{"formula": "monoclinic HfO2", "sg": "P21/c", "case": "Ca on Hf's site next to N on O's site", "xc": "PBE0", "remark": "the host may rearrange around Ca_Hf(0); the host may rearrange around N_O(+3)", "binding energy (positive if they attract) (Ca_Hf(0) + N_O(+3) → Ca_Hf–N_O(+3)) [eV]": 2.47}